Simulation summary

| compound | space group | system | theory | remark | result |
|---|---|---|---|---|---|
| SnIn2Ni6Sb | P-6m2 | neutral missing Ni atom (next to 3 In, 5 Ni and 3 Sn), relative to the pure elements, supercell of 30 atoms | vdW-DF2 | - | defect formation energy 0.30 eV |
| Ti2Se3 | R-3 | neutral interstitial H atom, 30-atom simulation cell | PBEsol | - | density of states N(E) averaged over approximately EF ± 0.4 eV 0.615 states/eV per atom |
| (001)-oriented cubic ZnO2 surface | - | 4.9-Å-thick slab | HSE12 | doubtful: it includes the strain energy of another functional's geometry | surface energy 0.63 J/m2 |
| Zr6C2NSe3 | C2/m | Se-site Cl (site 1 of 2), 1 in every 9 substituted | PBEsol | - | density of states N(E) averaged over approximately EF ± 0.4 eV 0.422 states/eV per atom |